{"formula": "amorphous InGaZnO4 quenched at 3 K/ps", "case": "Zn atom (bonded to 5 O; 3.09 Å from the defect) at interstitial H (charge -1; as a hydroxyl; nearest metals Ga at 2.6 Å, Ga at 2.6 Å, Zn at 3.1 Å, Zn at 3.1 Å and Zn at 3.2 Å)", "xc": "r2SCAN meta-GGA", "remark": "not checked against measurements; a learned potential made the glass; metals trap two of the electrons, and in HSE06 such forms are almost never as stable as charge +1; includes a lasting rearrangement of the glass; without the cell's charged background, about 0.2 eV higher per unit of positive charge; with the core hole its sign may differ", "initial-state Zn 1s binding-energy shift (relative to its element's mean in the defect-free film) [eV]": -0.02, "initial-state Zn 1s binding-energy shift (relative to the same atom without the defect) [eV]": -0.02}
{"formula": "amorphous multicomponent oxide with In, Ga and Zn cations in a mole ratio of 1:3:2", "case": "Zn atom (bonded to 4 O; 3.71 Å from the defect) at an O vacancy holding two H (charge 0; as two H on metals; the missing O was bonded to 1 In, 1 Ga and 2 Zn; nearest metals Zn at 1.7 Å, Ga at 1.9 Å, Zn at 2.3 Å, In at 2.4 Å and Zn at 3.5 Å)", "xc": "r2SCAN meta-GGA", "remark": "not checked against measurements; a learned potential made the glass; with the core hole its sign may differ", "initial-state Zn 1s binding-energy shift (relative to its element's mean in the defect-free film) [eV]": -0.11, "initial-state Zn 1s binding-energy shift (relative to the same atom without the defect) [eV]": 0.12}
{"formula": "amorphous In-Zn oxide (In:Zn = 1:3)", "case": "Zn atom (with a share of the trapped electrons; neighbours O at 1.95, 1.97 and 2.10 Å; nearest metal Zn at 2.37 Å; 2.16 Å from the defect) at interstitial H (charge -1; as a hydroxyl; nearest metals Zn at 2.0 Å, Zn at 2.2 Å, Zn at 2.6 Å, In at 2.6 Å and Zn at 2.7 Å)", "xc": "r2SCAN meta-GGA", "remark": "not checked against measurements; a learned potential made the glass; it may ionize in a larger cell; metals trap two of the electrons, and in HSE06 such forms are almost never as stable as charge +1; without the cell's charged background, about 0.2 eV higher per unit of positive charge; with the core hole its sign may differ", "initial-state Zn 1s binding-energy shift (relative to its element's mean in the defect-free film) [eV]": 0.40, "initial-state Zn 1s binding-energy shift (relative to the same atom without the defect) [eV]": 0.12}
{"formula": "a-In-Zn-O (cation ratio In:Zn = 1:1)", "case": "Zn atom (bonded to 5 O; to 4 O without the defect; 3.07 Å from the defect) at an O vacancy (charge +2; the missing O was bonded to 2 In and 2 Zn; nearest metals Zn at 2.3 Å, In at 2.5 Å, In at 2.7 Å, Zn at 3.1 Å and Zn at 3.2 Å)", "xc": "r2SCAN meta-GGA", "remark": "not checked against measurements; a learned potential made the glass; without the cell's charged background, about 0.2 eV higher per unit of positive charge; with the core hole its sign may differ", "initial-state Zn 1s binding-energy shift (relative to its element's mean in the defect-free film) [eV]": 0.18, "initial-state Zn 1s binding-energy shift (relative to the same atom without the defect) [eV]": 0.13}
{"formula": "amorphous multicomponent oxide with In, Ga and Zn cations in a mole ratio of 5:1:3", "case": "Zn atom (bonded to 4 O; to 5 O without the defect; 2.50 Å from the defect) at an O vacancy (charge 0; the missing O was bonded to 2 In, 1 Ga and 1 Zn; nearest metals In at 1.6 Å, In at 2.0 Å, Zn at 2.5 Å, Ga at 2.8 Å and Zn at 3.6 Å)", "xc": "r2SCAN meta-GGA", "remark": "not checked against measurements; a learned potential made the glass; with the core hole its sign may differ", "initial-state Zn 1s binding-energy shift (relative to its element's mean in the defect-free film) [eV]": -0.08, "initial-state Zn 1s binding-energy shift (relative to the same atom without the defect) [eV]": 0.19}
{"formula": "amorphous multicomponent oxide with In, Ga and Zn cations in a mole ratio of 10:1:1", "case": "Zn atom (bonded to 4 O; 3.15 Å from the defect) at an O vacancy (charge +2; the missing O was bonded to 3 In and 1 Zn; nearest metals Zn at 2.3 Å, In at 2.3 Å, In at 2.4 Å, In at 2.7 Å and Zn at 3.1 Å)", "xc": "r2SCAN meta-GGA", "remark": "not checked against measurements; a learned potential made the glass; without the cell's charged background, about 0.2 eV higher per unit of positive charge; with the core hole its sign may differ", "initial-state Zn 1s binding-energy shift (relative to its element's mean in the defect-free film) [eV]": 0.44, "initial-state Zn 1s binding-energy shift (relative to the same atom without the defect) [eV]": 0.16}
{"formula": "amorphous multicomponent oxide with In, Ga and Zn cations in a mole ratio of 1:2:1", "case": "Zn atom (bonded to 4 O; 3.43 Å from the defect) at interstitial H (charge +1; as a hydroxyl; nearest metals Ga at 2.5 Å, Ga at 2.5 Å, In at 2.6 Å, Ga at 2.9 Å and Ga at 3.3 Å)", "xc": "r2SCAN meta-GGA", "remark": "not checked against measurements; a learned potential made the glass; without the cell's charged background, about 0.2 eV higher per unit of positive charge; with the core hole its sign may differ", "initial-state Zn 1s binding-energy shift (relative to its element's mean in the defect-free film) [eV]": -0.16, "initial-state Zn 1s binding-energy shift (relative to the same atom without the defect) [eV]": 0.13}
{"formula": "amorphous multicomponent oxide with In, Ga and Zn cations in a mole ratio of 1:1:2", "case": "Zn atom (bonded to 5 O; to 4 O without the defect; 2.47 Å from the defect) at interstitial H (charge +1; as a hydroxyl; nearest metals Zn at 2.2 Å, Zn at 2.4 Å, Zn at 2.5 Å, Ga at 2.5 Å and In at 2.7 Å)", "xc": "r2SCAN meta-GGA", "remark": "not checked against measurements; a learned potential made the glass; without the cell's charged background, about 0.2 eV higher per unit of positive charge; with the core hole its sign may differ", "initial-state Zn 1s binding-energy shift (relative to its element's mean in the defect-free film) [eV]": 0.22, "initial-state Zn 1s binding-energy shift (relative to the same atom without the defect) [eV]": -0.07}
{"formula": "amorphous multicomponent oxide with In, Ga and Zn cations in a mole ratio of 3:1:2", "case": "Zn atom (bonded to 4 O; 3.92 Å from the defect) at an O vacancy (charge +2; the missing O was bonded to 3 In and 1 Zn; nearest metals Zn at 1.9 Å, In at 2.3 Å, In at 2.4 Å, In at 2.6 Å and In at 3.4 Å)", "xc": "r2SCAN meta-GGA", "remark": "not checked against measurements; a learned potential made the glass; includes a lasting rearrangement of the glass; without the cell's charged background, about 0.2 eV higher per unit of positive charge; with the core hole its sign may differ", "initial-state Zn 1s binding-energy shift (relative to its element's mean in the defect-free film) [eV]": 0.28, "initial-state Zn 1s binding-energy shift (relative to the same atom without the defect) [eV]": -0.15}
{"formula": "a-In-Zn-O (cation ratio In:Zn = 1:2)", "case": "Zn atom (bonded to 4 O; 3.85 Å from the defect) at an O vacancy holding one H (charge +1; as H on metal; the missing O was bonded to 1 In and 3 Zn; nearest metals Zn at 1.6 Å, Zn at 2.3 Å, In at 2.3 Å, Zn at 2.9 Å and Zn at 3.6 Å)", "xc": "r2SCAN meta-GGA", "remark": "not checked against measurements; a learned potential made the glass; includes a lasting rearrangement of the glass; without the cell's charged background, about 0.2 eV higher per unit of positive charge; with the core hole its sign may differ", "initial-state Zn 1s binding-energy shift (relative to its element's mean in the defect-free film) [eV]": -0.41, "initial-state Zn 1s binding-energy shift (relative to the same atom without the defect) [eV]": -0.20}
{"formula": "amorphous In-Ga-Zn oxide (In:Ga:Zn = 5:1:6)", "case": "Zn atom (bonded to 5 O; 3.92 Å from the defect) at an O vacancy holding one H (charge +1; as H on metal; the missing O was bonded to 1 In, 1 Ga and 2 Zn; nearest metals Ga at 1.8 Å, Zn at 2.0 Å, In at 2.1 Å, Zn at 2.7 Å and Zn at 3.0 Å)", "xc": "r2SCAN meta-GGA", "remark": "not checked against measurements; a learned potential made the glass; without the cell's charged background, about 0.2 eV higher per unit of positive charge; with the core hole its sign may differ", "initial-state Zn 1s binding-energy shift (relative to its element's mean in the defect-free film) [eV]": 0.25, "initial-state Zn 1s binding-energy shift (relative to the same atom without the defect) [eV]": 0.14}
{"formula": "amorphous multicomponent oxide with In, Ga and Zn cations in a mole ratio of 3:1:1", "case": "Zn atom (bonded to 4 O; 3.92 Å from the defect) at an O vacancy (charge +2; the missing O was bonded to 3 In and 1 Ga; nearest metals Ga at 2.1 Å, In at 2.5 Å, In at 2.5 Å, In at 2.7 Å and In at 3.3 Å)", "xc": "r2SCAN meta-GGA", "remark": "not checked against measurements; a learned potential made the glass; without the cell's charged background, about 0.2 eV higher per unit of positive charge; with the core hole its sign may differ", "initial-state Zn 1s binding-energy shift (relative to its element's mean in the defect-free film) [eV]": 0.32, "initial-state Zn 1s binding-energy shift (relative to the same atom without the defect) [eV]": 0.20}
{"formula": "a-Ga-Zn-O (cation ratio Ga:Zn = 1:5)", "case": "Zn atom (bonded to 3 O; 3.76 Å from the defect) at interstitial H (charge +1; as a hydroxyl; nearest metals Ga at 2.3 Å, Zn at 2.6 Å, Ga at 2.7 Å, Zn at 2.9 Å and Zn at 3.1 Å)", "xc": "r2SCAN meta-GGA", "remark": "not checked against measurements; a learned potential made the glass; without the cell's charged background, about 0.2 eV higher per unit of positive charge; with the core hole its sign may differ", "initial-state Zn 1s binding-energy shift (relative to its element's mean in the defect-free film) [eV]": 1.24, "initial-state Zn 1s binding-energy shift (relative to the same atom without the defect) [eV]": 0.00}
{"formula": "amorphous multicomponent oxide with In, Ga and Zn cations in a mole ratio of 1:3:6", "case": "Zn atom (bonded to 4 O; 3.46 Å from the defect) at an O vacancy holding two H (charge 0; as two H on metals; the missing O was bonded to 1 In, 1 Ga and 1 Zn; nearest metals Ga at 2.2 Å, Zn at 2.2 Å, In at 2.3 Å, Zn at 3.3 Å and Zn at 3.5 Å)", "xc": "r2SCAN meta-GGA", "remark": "not checked against measurements; a learned potential made the glass; with the core hole its sign may differ", "initial-state Zn 1s binding-energy shift (relative to its element's mean in the defect-free film) [eV]": 0.11, "initial-state Zn 1s binding-energy shift (relative to the same atom without the defect) [eV]": 0.07}
{"formula": "amorphous In-Ga-Zn oxide (In:Ga:Zn = 2:1:2)", "case": "Zn atom (bonded to 5 O; to 4 O without the defect; 3.36 Å from the defect) at an O vacancy (charge 0; the missing O was bonded to 1 In, 1 Ga and 1 Zn; nearest metals Ga at 1.5 Å, Zn at 1.6 Å, In at 2.2 Å, Zn at 3.3 Å and Zn at 3.4 Å)", "xc": "r2SCAN meta-GGA", "remark": "not checked against measurements; a learned potential made the glass; with the core hole its sign may differ", "initial-state Zn 1s binding-energy shift (relative to its element's mean in the defect-free film) [eV]": 0.19, "initial-state Zn 1s binding-energy shift (relative to the same atom without the defect) [eV]": -0.04}
{"formula": "amorphous Ga-Zn oxide (Ga:Zn = 1:2)", "case": "Zn atom (bonded to 4 O; 3.83 Å from the defect) at an O vacancy (charge 0; the missing O was bonded to 2 Ga and 1 Zn; nearest metals Ga at 1.5 Å, Ga at 1.6 Å, Zn at 2.0 Å, Zn at 2.7 Å and Zn at 3.6 Å)", "xc": "r2SCAN meta-GGA", "remark": "not checked against measurements; a learned potential made the glass; with the core hole its sign may differ", "initial-state Zn 1s binding-energy shift (relative to its element's mean in the defect-free film) [eV]": 0.21, "initial-state Zn 1s binding-energy shift (relative to the same atom without the defect) [eV]": -0.02}
{"formula": "a-In-Zn-O (cation ratio In:Zn = 5:1)", "case": "Zn atom (neighbours O at 1.82, 1.91, 1.99 and 2.25 Å; nearest metal Zn at 2.88 Å; 2.77 Å from the defect) at interstitial H (charge +1; as a hydroxyl; nearest metals Zn at 2.6 Å, In at 2.7 Å, Zn at 2.8 Å, In at 2.9 Å and In at 3.2 Å)", "xc": "r2SCAN meta-GGA", "remark": "not checked against measurements; a learned potential made the glass; without the cell's charged background, about 0.2 eV higher per unit of positive charge; with the core hole its sign may differ", "initial-state Zn 1s binding-energy shift (relative to its element's mean in the defect-free film) [eV]": 0.56, "initial-state Zn 1s binding-energy shift (relative to the same atom without the defect) [eV]": 0.67}
{"formula": "amorphous In-Ga-Zn oxide (In:Ga:Zn = 1:1:4)", "case": "Zn atom (bonded to 3 O; to 4 O without the defect; 3.33 Å from the defect) at an O vacancy holding one H (charge +1; as H on metal; the missing O was bonded to 4 Zn; nearest metals Zn at 2.1 Å, Zn at 2.3 Å, Zn at 2.4 Å, Zn at 2.6 Å and Zn at 3.3 Å)", "xc": "r2SCAN meta-GGA", "remark": "not checked against measurements; a learned potential made the glass; includes a lasting rearrangement of the glass; without the cell's charged background, about 0.2 eV higher per unit of positive charge; with the core hole its sign may differ", "initial-state Zn 1s binding-energy shift (relative to its element's mean in the defect-free film) [eV]": 1.03, "initial-state Zn 1s binding-energy shift (relative to the same atom without the defect) [eV]": 1.10}
{"formula": "a-In-Zn-O (cation ratio In:Zn = 2:1)", "case": "Zn atom (bonded to 5 O; to 4 O without the defect; 2.47 Å from the defect) at interstitial H (charge -1; as a hydroxyl; nearest metals Zn at 2.5 Å, Zn at 2.6 Å, In at 2.6 Å, In at 2.6 Å and In at 2.8 Å)", "xc": "r2SCAN meta-GGA", "remark": "not checked against measurements; a learned potential made the glass; it may ionize in a larger cell; metals trap two of the electrons, and in HSE06 such forms are almost never as stable as charge +1; includes a lasting rearrangement of the glass; without the cell's charged background, about 0.2 eV higher per unit of positive charge; with the core hole its sign may differ", "initial-state Zn 1s binding-energy shift (relative to its element's mean in the defect-free film) [eV]": -0.39, "initial-state Zn 1s binding-energy shift (relative to the same atom without the defect) [eV]": -0.41}
{"formula": "a-Ga-Zn-O (cation ratio Ga:Zn = 2:1)", "case": "Zn atom (bonded to 4 O; 2.11 Å from the defect) at an O vacancy (charge 0; the missing O was bonded to 2 Ga and 2 Zn; nearest metals Ga at 1.4 Å, Ga at 1.6 Å, Zn at 2.1 Å, Zn at 2.6 Å and Ga at 3.4 Å)", "xc": "r2SCAN meta-GGA", "remark": "not checked against measurements; a learned potential made the glass; with the core hole its sign may differ", "initial-state Zn 1s binding-energy shift (relative to its element's mean in the defect-free film) [eV]": 0.48, "initial-state Zn 1s binding-energy shift (relative to the same atom without the defect) [eV]": 0.11}
{"formula": "amorphous multicomponent oxide with In, Ga and Zn cations in a mole ratio of 2:1:1", "case": "Zn atom (bonded to 5 O; 3.73 Å from the defect) at an O vacancy holding one H (charge +1; as H on metal; the missing O was bonded to 2 Ga and 1 Zn; nearest metals Ga at 1.9 Å, Zn at 1.9 Å, Ga at 2.4 Å, Ga at 2.4 Å and Ga at 3.4 Å)", "xc": "r2SCAN meta-GGA", "remark": "not checked against measurements; a learned potential made the glass; without the cell's charged background, about 0.2 eV higher per unit of positive charge; with the core hole its sign may differ", "initial-state Zn 1s binding-energy shift (relative to its element's mean in the defect-free film) [eV]": 0.21, "initial-state Zn 1s binding-energy shift (relative to the same atom without the defect) [eV]": 0.06}